Computed values

Crystal & Symmetry & Case & Functional & ΔE$_{f}$ [eV atom⁻¹] & expt. \\
\hline
hexagonal Sc$_{2}$C & P6$_{3}$mc & - & r2SCAN+rVV10 & -0.57 & - \\
LaAuSn & P63mc & no spin & r²SCAN & -0.96 & - \\
β-BaZn$_{2}$P$_{2}$ & - & - & r2SCAN+rVV10 & -0.83 & - \\
LaI3 & Fddd & - & r²SCAN & -1.75 & LaI3 (Cmcm): formation enthalpy = -664 kJ/mol, or -1.72 eV/atom (298 K) \\
KMn3O4 & I-4 & - & r2SCAN+U & -1.83 & - \\
orthorhombic Cd$_{3}$MnTe$_{4}$ & Pmn2$_{1}$ & - & r2SCAN+rVV10 & -0.52 & - \\
Pa2N2Po & I4/mmm & - & r²SCAN & -1.70 & - \\
monoclinic Hg$_{2}$AuS$_{2}$F & C2 & - & r2SCAN+D4 & -0.58 & - \\
tetragonal AcBiPo & I4/mmm & - & r²SCAN & -1.25 & - \\
rhombohedral Mg$_{2}$Cu$_{3}$Zn & R$\bar{3}$m & - & GGA-PBE & -0.18 & - \\
tetragonal BaNH & I4mm & - & r2SCAN+rVV10 & -0.79 & BaNH (Fm-3m): formation enthalpy = -225 kJ/mol (298 K) \\
triclinic Pb$_{6}$Te$_{5}$I$_{2}$ & P$\bar{1}$ & - & r2SCAN+rVV10 & -0.52 & - \\
monoclinic Co$_{2}$(AsO$_{4}$)Cl & P2$_{1}$/m & - & r2SCAN+U & -1.37 & - \\
Li2MnSnSe4 & I-4 & - & r2SCAN+rVV10 & -0.95 & - \\
tetragonal ThAsN & P4/nmm & without spin polarization & r2SCAN+rVV10 & -1.53 & - \\
rhombohedral CsNbBr$_{6}$ & R$\bar{3}$m & - & HSEsol & -1.24 & - \\